First-principles data

PBEsol+DMFT run on Al4ZnFe3 (#123), neutral Al on the Fe site (site 1 of 3), calculated in a cell of 32 atoms finished: highest long-lived on-site d-electron moment in the paramagnetic (PM) phase = 1.118 μB, largest instantaneous d-electron local moment = 1.941 μB
hybrid DFT (HSE06) run on V9Ir (C2/m), (010) surface, 8.4 Å film (remark: doubtful: it includes the strain energy of another functional's geometry) finished: surface energy per unit area = 2.90 J m⁻²
DFT (PBEsol) run on HgZnS2 (#26) finished: harmonic average of the effective mass of holes over crystal directions = 0.210 m0, energy of mixing ΔE_mix (reference states: ZnS and HgS, both in space group P63mc) = 12.48 meV/atom
hybrid DFT (HSE06) run on Pb2SnS2Te (P-3m1), (10-10) surface, 14.8 Å film finished: surface energy per unit area = 0.16 J m⁻²
DFT-LDA run on GaBAs2 (P3m1), (11-20) surface, 14.6 Å film (remark: doubtful) finished: work function = 4.53 eV
DFT (r2SCAN) run on Pb3Zr5Sb (#193), neutral Zr-site vacancy (7-fold site), supercell size: 36 atoms, reference: pure elements finished: ΔE_f = 1.79 eV
DFT (r2SCAN) run on LaScGa6 (P4/mmm), In substituting for Ga (next to 8 Ga and 4 La), 1 in 24 finished: lattice constant a = 4.313 angstrom, unit cell dimension c = 8.488 angstrom, doped-site bond distance d_avg, averaged over the 12 nearest neighbours = 3.159 angstrom, volumetric strain based on volume per atom = 1.160 %
DFT (PBEsol) run on ScLuMgB6 (#187) finished: cell volume per atom = 10.1 Å^3/atom
DFT (PBEsol) run on Zr6RuSn2 (P-62m), neutral Zr-on-Sn antisite, 27-atom cell, from the pure elements finished: ΔE_f = 1.84 eV
DFT (PBEsol) run on Nb2WMoSi8 (Cmm2), neutral Nb vacancy (site 1 of 2), 36-atom cell, from the pure elements finished: ΔE_f = 4.27 eV
SOGGA run on Ag2RhSr4 (110) (#12), slab thickness = 4.4 Å finished: electronic DOS in a window of about ±0.2 eV centered on the Fermi energy = 0.571 states/eV per atom
DFT (r2SCAN) run on Ir3Hf (#221) finished: electronic DOS in a window of about ±0.4 eV centered on the Fermi energy = 0.704 states/eV per atom, Voigt–Reuss–Hill shear modulus = 169.6 GPa, E_Hill = 429.2 GPa, elastic stiffness c11 = 453.8 GPa, elastic stiffness c12 = 229.8 GPa, elastic stiffness c44 = 224.1 GPa
DFT (r2SCAN) run on Ni7Co4Fe (#2) finished: calculated band gap E_g = 0.00 eV
N12-SX run on TiMoC2 (R-3m), (10-10) surface, 4.4 Å film finished: work function = 4.28 eV
DFT (PBEsol) run on RhIrLa2B2N2 (001) (#115), slab thickness = 15.0 Å finished: work function = 2.10 eV
PBEsol+D3(BJ) run on Sr5Se4Te (100) (#87), slab thickness = 5.0 Å finished: E_vac − E_VBM = 4.23 eV
SOGGA run on CuFe3Sb4Te4 (#6) (remark: not the ground state) finished: electronic DOS in a window of about ±0.4 eV centered on the Fermi energy = 0.846 states/eV per atom, near-E_F spin polarization = -52.80 %, maximum local spin moment = 2.295 μB
HISS run on Sn3Pd4SrBa2 (#115), neutral Ba-site vacancy, calculated in a cell of 30 atoms finished: electronic DOS in a window of about ±0.4 eV centered on the Fermi energy = 0.430 states/eV per atom
DFT (PBEsol) run on Sn3GeSi10 (#8), Si-site Bi (site 9 of 10), 1/50 substitution finished: electronic DOS in a window of about ±0.4 eV centered on the Fermi energy = 0.156 states/eV per atom
DD-r2SCANH run on CmCl3 (#176) finished: net magnetic moment μ = 1.75 Bohr magnetons per atom
DFT-LDA run on In2Al4As3Sb3 (P1), Sn substituting for As (next to 3 Al and 1 In), 1 in 6 (remark: doubtful: it includes the strain energy of another functional's geometry) finished: ΔE_sub = 1.31 eV
hybrid DFT (HSE06) run on Al2In2AsSb3 (#6), In-site Sn (next to 4 Sb), 1/8 substitution finished: calculated widest band gap in the vicinity of the Fermi level = 0.386 eV, calculated energy gap between occupied and unoccupied states = 0.000 eV
DFT (r2SCAN) run on VNb4C2N3 (#38), neutral vanadium-site vacancy, supercell size: 50 atoms, reference: pure elements finished: ΔE_f = 4.56 eV
DFT (r2SCAN) run on VNi2Al3 (P4/mmm), (110) surface, 3.9 Å film finished: average nearest-neighbor distance = 2.429 angstrom, film thickness (nucleus to nucleus) = 2.204 angstrom, minimum atomic pair distance r_min = 2.419 angstrom
DFT (PBEsol) run on GaAs (#136) finished: harmonic average of the effective mass of holes over crystal directions = 0.088 m0; vs experiment: GaAs (phase not stated): hole mass 0.082 m_e (smallest effective mass)
DFT-LDA run on NiK2F6 (110) (#225), slab thickness = 11.4 Å (remark: doubtful: it includes the strain energy of another functional's geometry) finished: surface energy per unit area = 0.23 J m⁻²
TM run on BiCu3Ba2O6 (#123), neutral Cu-site vacancy (10-fold site), calculated in a cell of 48 atoms finished: electronic DOS in a window of about ±0.4 eV centered on the Fermi energy = 0.512 states/eV per atom
HISS+SOC run on GaBiO3 (001) (#14), slab thickness = 15.1 Å finished: calculated band gap E_g = 4.36 eV
DFT (r2SCAN) run on monoclinic WO3 (P21/c) finished: enthalpy of formation = -2.31 eV per atom; vs experiment: formation enthalpy -840 kJ/mol (yellow, 298 K)
MACE-MPA-0 (machine-learned potential) run on Bi3Na4Rb8As (#44) finished: B_0 = 10 GPa
hybrid DFT (HSE06) run on PdTe (R-3m), As substituting for Te, 1 in 14 finished: electronic DOS in a window of about ±0.4 eV centered on the Fermi energy = 0.407 states/eV per atom
DFT (PBEsol) run on InPdU (10-10) (#189), slab thickness = 6.2 Å finished: electronic DOS in a window of about ±0.2 eV centered on the Fermi energy = 2.772 states/eV per atom, near-E_F spin polarization = 72.42 %, maximum local spin moment = 2.442 μB